Simulation summary

pristine Mo(110), C atom (bonded to 2 H and C, and to 3 Mo of the surface) of intact adsorbed C2H4, 0.89 nm⁻² coverage; PBEsol ΔSCF on r2SCAN+rVV10 geometries (remark: at best metastable, as a reacted form is lower); carbon 1s electron binding energy below the Fermi level after calibration against a single experimental peak: 284.47 eV
Si(100)-(2×1), with one Br on each dimer atom, one impact of a neutral 50 eV Ar atom, incident at 75° from the normal, on a line that passes 1.68 Å from Br 2.1 Å above the top and 0.29 Å from Br 2.1 Å above the top, slab at 0 K, at the moment of the greatest force on the projectile; RPBE on r2SCAN geometries (remark: not checked against measurements; one trajectory, not a mean); system potential energy measured from that of the unperturbed target and the free projectile: 4.96 eV
RuCp2 adsorbed on hydroxylated monoclinic HfO2(001), with 7.6 bridging OH per nm², 0.95 intact molecules per nm²; RPBE-D3//r2SCAN+rVV10 (remark: not checked against measurements); adsorption energy, defined as E(adsorbate/surface) − E(surface) − E(free adsorbate): -0.74 eV
the first intermediate in the aqueous cleavage of the Si-O bond of Si(OH)2F-OSiH3 (a cluster model of SiO2) by water (helped by F⁻), 3 further explicit waters, etchant at 1 mol/L, associative path; at this point: adduct; ωB97M-V/SMD//B3LYP-D4; bond order (Wiberg) of the Si–O linkage to the departing fragment: 0.66; partial charge on the central Si from IAO population analysis: 1.91 e; intrinsic atomic orbital (IAO) charge of the departing oxygen: -1.03 e
MoPt2-type VNi2; RPBE + Boltzmann transport (remark: the same calculation in r2SCAN missed its lab check); electron-phonon resistivity at 673 K along [100]: 26.7 μΩ cm; b-axis phonon-limited resistivity at 673 K: 35.6 μΩ cm; c-axis phonon-limited resistivity at 673 K: 107 μΩ cm; orientationally averaged phonon-limited resistivity at 673 K: 40.1 μΩ cm
Ge(SiH3)(OH)2-SiH3 + Br2 reaction in water (Ge–Si bond oxidation, cluster model of SiGe), concerted oxidation with 3 additional explicit waters, etchant concentration 1 mol L⁻¹; ωB97M-V/C-PCM//B3LYP-D4 (remark: this method missed its lab check; ωB97M-V's barriers for Ge and SiGe are far above those from measured etch rates); effective activation Gibbs energy at 25 °C (maximum rise above the lowest preceding minimum, reactants included): 87.9 kJ mol⁻¹; common logarithm of the transition-state theory (TST) rate per bond per second in 1 molar etchant at 25 °C: -2.6
beta-silicon nitride, P at the Si position, net charge -1 e; r²SCAN; Si Bader charge (one atom, 3.6 Å from the defect center): 3.07 e; N Bader charge (one atom, 3.7 Å from the defect center): -2.32 e; N Bader charge (one atom, 4.0 Å from the defect center): -2.32 e; average Bader charge of 2 N atoms 4.8 Å from the defect center: -2.32 e; N Bader charge (one atom, 5.1 Å from the defect center): -2.32 e
low-density amorphous InGaZnO4 (5.24 g/cm³), Ga atom (bonded to 4 O at 1.86 to 1.93 Å), no defects, quench #5; HSE06 on r2SCAN geometries (remark: such values missed their lab check; a learned potential made the glass); ⁷¹Ga C_Q: 23.5 MHz